DFT results

According to DFT-PBEsol, C15 MgCu2 (remark: not checked against measurements) has a squared Drude plasma energy of 56.2 eV². At the r2SCAN with semicore states level, an O atom (bonded to 4 In at 2.10 to 2.38 Å) in amorphous multicomponent oxide with In, Ga and Zn cations in a mole ratio of 2:1:1 (quenched structure 1, no defects) (remark: such values missed their lab check; a learned potential made the glass; the sign means little, as η is near 1) shows a quadrupole coupling C_Q of ¹⁷O of -1.44 MHz.